Simulation summary

[rev-vdW-DF2] zirconium niobium silicide Zr₂NbSi₂ [No. 127]: density of states within about 0.2 eV of the Fermi energy = 0.420 states/eV per atom
[DFT (PBEsol)] titanium cobalt germanide TiCo₄Ge₃ [No. 139]: density of states within about 0.2 eV of the Fermi energy = 0.908 states/eV per atom, spin polarisation near the Fermi level = -47.66 %, largest atomic spin magnetic moment = 0.695 Bohr magnetons
[rSCAN] Ta₂Re₇ intermetallic [No. 164]: density of states within about 0.2 eV of the Fermi energy = 0.710 states/eV per atom
[hybrid DFT (HSE06)] ordered Ta₀.₅Nb₀.₅Rh₃ [No. 123], -4.5% (001) biaxial strain: density of states within about 0.2 eV of the Fermi energy = 0.313 states/eV per atom
[r²SCAN+rVV10] nickel phosphide Ni₃P₂ [No. 115]: density of states within about 0.2 eV of the Fermi energy = 0.705 states/eV per atom
[vdW-DF-cx] Zr₄Cu intermetallic [No. 12]: density of states within about 0.2 eV of the Fermi energy = 1.078 states/eV per atom
[DFT (PBEsol)] La₂RhCuB₂N₂ [No. 115]: density of states within about 0.2 eV of the Fermi energy = 0.412 states/eV per atom, shear modulus (VRH average) = 70.75 GPa, VRH Young's modulus = 185.7 GPa, C11 = 232.3 GPa, C12 = 143.8 GPa, C13 = 117.3 GPa
[DFT (LDA)] Nb₂Mo₅ intermetallic [No. 12]: density of states within about 0.2 eV of the Fermi energy = 0.530 states/eV per atom
[DFT (PBEsol)] Hf5Co [Cmmm], on the lattice of Nb5Co: density of states within about 0.2 eV of the Fermi energy = 0.906 states/eV per atom
[DFT (r2SCAN)] V2Pt3Zn [P4/mmm], +1.6% biaxial strain in the (110) plane: density of states within about 0.2 eV of the Fermi energy = 0.560 states/eV per atom, strain energy per atom = 6.609 meV per atom, average in-plane stress (tensile positive) = 4.527 GPa
[AM05] yttrium gallium oxide Y₆Ga₂O [No. 225]: density of states within about 0.2 eV of the Fermi energy = 0.800 states/eV per atom
[BEEF-vdW] Nd₂MnReSn₂ intermetallic [No. 115]: density of states within about 0.2 eV of the Fermi energy = 1.540 states/eV per atom, spin polarisation near the Fermi level = 49.98 %, largest atomic spin magnetic moment = 3.165 Bohr magnetons